Calculated properties

crystal; symmetry; method; remark; result; lab value
KAsF6; R-3; hybrid DFT (HSE06); -; "calculated least direct gap 8.15 eV; calculated band gap with spin-orbit coupling 8.15 eV"; -
perovskite strontium plutonate; -; r2SCAN+U; -; "calculated least direct gap 1.31 eV; calculated band gap with spin-orbit coupling 1.28 eV"; -
triclinic SnRb4GeSe6; P1; r2SCAN+rVV10; -; "calculated least direct gap 2.20 eV; calculated band gap with spin-orbit coupling 2.11 eV"; -
tetragonal Cu2YDyO2Se2; P4mm; DFT (r2SCAN); 4f levels left out; calculated least direct gap 1.75 eV; -
rhombohedral Sn3Bi2Te2S4; R-3m; hybrid DFT (HSE06); -; "calculated least direct gap 0.26 eV; calculated band gap with spin-orbit coupling 0.08 eV; calculated least direct gap with spin-orbit coupling 0.10 eV"; -
LaFe12O19; Cmcm; hybrid DFT (HSE06); -; calculated least direct gap 0.67 eV; -
monoclinic C5H3BrN2S; P2_1/c; hybrid DFT (HSE06); -; "calculated least direct gap 4.27 eV; calculated band gap with spin-orbit coupling 4.23 eV"; -
monoclinic C4H5FO2; P2_1/c; hybrid DFT (HSE06); -; "calculated least direct gap 4.67 eV; calculated band gap with spin-orbit coupling 4.67 eV"; -
sidorenkite (sodium manganese carbonophosphate); -; hybrid DFT (HSE06); -; calculated least direct gap 4.92 eV; -
rhombohedral germanium(II) telluride; -; GW (G0W0@r2SCAN); -; "calculated least direct gap 0.97 eV; quasiparticle weight at valence top 0.77; quasiparticle weight at conduction bottom 0.77; calculated band gap with spin-orbit coupling 0.63 eV; calculated least direct gap with spin-orbit coupling 0.91 eV"; optical gap = 0.5 eV
V2O3F3; P1; hybrid DFT (HSE06); -; calculated least direct gap 2.64 eV; -
orthorhombic MoTl2O2F4; Ama2; hybrid DFT (HSE06); -; "calculated least direct gap 4.30 eV; calculated band gap with spin-orbit coupling 4.15 eV; calculated least direct gap with spin-orbit coupling 4.25 eV"; -